Simulation summary

1. Ti5Ru4Al (P4/mmm), (110) slab, t_film = 4.3 Å: HSEsol (remark: doubtful: it includes the strain energy of another functional's geometry) surface energy σ 2.58 J m-2
2. LaY5P6 (C2/m): GGA-PBEsol density of states within about 0.4 eV of the Fermi energy 0.140 states/eV per atom
3. ZrSnS3Se (Cm), 2D slab, 1 layer thick: HSE06+D3 mean nearest-neighbour distance 2.570 angstrom, separation of the outermost nuclei along the surface normal 3.067 angstrom, cell parameter a 3.683 angstrom, cell parameter along the b axis 6.480 angstrom
4. hafnium disilicide (C2/c), substitutional zinc impurity at the silicon site (next to 6 Hf and 2 Si), 1 of 20 replaced: r²SCAN+rVV10 energy of substitution 0.07 eV
5. L12 TiCo3 (Pm-3m), (311) slab, t_film = 6.4 Å: EV93 (remark: doubtful) E_vac − EF 3.60 eV
6. hcp calcium, (0001) slab, t_film = 16.0 Å: HSE06 hybrid DFT calculated energy gap 0.00 eV; vs observed: bulk Ca (phase not stated): band gap 0 eV (metallic, no gap)
7. In2Ge (Fm-3m): PET-OMAD-S (machine-learned potential) volume per atom 25.9 A^3/atom
8. InGa2Al2Sb5 (Cm), substitutional lead impurity at the gallium site (site 1 of 2), 1 of 6 replaced: MACE-MPA-0 (machine-learned potential) energy of substitution 0.76 eV
9. Fe3AlInSi3 (P-1): HSE06 hybrid DFT ΔHf 0.13 eV atom⁻¹
10. Cu2SnTe3 (Imm2), (100) slab, t_film = 8.6 Å: TASK calculated energy gap 0.00 eV
11. La2GeI2, substitutional selenium impurity at the iodine site in a sheet, 1 of 14 replaced: HSE06 hybrid DFT calculated widest DOS gap near the Fermi level EF 0.815 eV, calculated energy separation between the highest filled and lowest empty states 0.000 eV
12. inverse trirutile Cr2WO6 (P42/mnm): AM05 (remark: not the ground state) magnetic moment 0.67 Bohr magnetons per atom
13. Sr2AlGeAs (P21/m): r2SCAN meta-GGA ΔHf -0.85 eV atom⁻¹
14. BaSrPdAg3Ga4 (I212121): HSE06 hybrid DFT density of states within about 0.4 eV of the Fermi energy 0.428 states/eV per atom
15. NbMo2Pt (P42/mmc), neutral molybdenum vacancy, simulation box of 32 atoms: r2SCAN meta-GGA average outward breathing displacement of the defect's nearest neighbours -0.040 angstrom, maximum host-atom displacement 0.129 angstrom
16. La2NiCuGe4 (C2), Pb substituting for Ge (site 2 of 4), 1 in 16: HSE06 hybrid DFT energy of substitution 0.95 eV
17. MnRuCoSi (F-43m): r2SCAN meta-GGA (remark: doubtful: it includes the strain energy of another functional's geometry) ΔHf -0.48 eV atom⁻¹
18. SrCo4RhP2 (Immm): PBEsol+DMFT largest screened d-shell local moment in the paramagnetic phase 0.311 Bohr magnetons, largest instantaneous d-electron local moment 1.411 Bohr magnetons, ratio of the quasiparticle effective mass to the band mass 1.600
19. Sc2Ga3AlN6 (C2/m), (100) slab, t_film = 13.6 Å: HISS+SOC calculated energy gap 2.60 eV
20. SnSi4Ge5 (R3m), neutral Li interstitial, 30-atom cell: GGA-PBEsol (remark: doubtful: it relaxed to a cell whose proportions differ from the given one's by over 8%) density of states within about 0.4 eV of the Fermi energy 0.202 states/eV per atom
21. In5Ga2As2Sb5 (Cm), Ge substituting for In (site 3 of 5), 1 in 15: GGA-PBEsol density of states within about 0.4 eV of the Fermi energy 0.117 states/eV per atom
22. Ir2Rh3 (P21/m): HISS+SOC density of states within about 0.2 eV of the Fermi energy 0.779 states/eV per atom
23. Ga3AsSb2 (Pmm2), neutral gallium vacancy (site 3 of 4), 24-atom cell, chemical potentials of the pure elements: HSE06 hybrid DFT (remark: doubtful: it includes the strain energy of another functional's geometry) formation energy 3.32 eV
24. beta-PbO2 (P42/mnm), (110) surface, 14.1 Å film: HSE06 hybrid DFT calculated energy gap 0.68 eV; vs observed: bulk PbO2 (β, P42/mnm): optical gap 1.7 eV
25. ScIn3GaN5 (R3m): r2SCAN meta-GGA calculated energy gap 0.77 eV
26. HfTiSi (P-62m): rev-vdW-DF2 density of states within about 0.2 eV of the Fermi energy 0.528 states/eV per atom
27. D03 Fe3Ge, substitutional silicon impurity at the germanium site, 1 of 8 replaced: GGA-PBEsol density of states within about 0.4 eV of the Fermi energy 0.882 states/eV per atom, spin polarization near the Fermi level 2.84 %, maximum site-projected spin moment 2.597 Bohr magnetons
28. Ba2SiSSe3 (P21/m), substitutional phosphorus impurity at the selenium site (site 1 of 2), 16.7% P substitution: HSE06 hybrid DFT cell parameter a 6.883 angstrom, cell parameter along the b axis 7.049 angstrom, unit-cell edge length c 9.129 angstrom, d_avg (doped site to nearest atom) 2.228 angstrom, lattice volume change on a per-atom basis -1.968 %
29. Ti3Nb2Ru5 (P4/mmm), (101) slab, t_film = 12.0 Å: vdW-DF3-opt2 E_vac − EF 4.01 eV
30. H4MnS2Cl2 (C2/m): r²SCAN+D3(BJ) density 2.184 g/cm3, mean nearest-neighbour distance 1.709 angstrom, cell parameter a 7.516 angstrom, cell parameter along the b axis 10.79 angstrom, unit-cell edge length c 3.641 angstrom, β (conventional cell) 92.44 deg
31. PtZn3 (I4/mmm), (100) slab, t_film = 5.6 Å: GGA-PBEsol (remark: doubtful) density of states within about 0.2 eV of the Fermi energy 0.329 states/eV per atom
32. Sr6Te5Se (C2/m): GGA-PBEsol directional harmonic mean hole mass ⟨1/mh*⟩⁻¹ 0.344 mₑ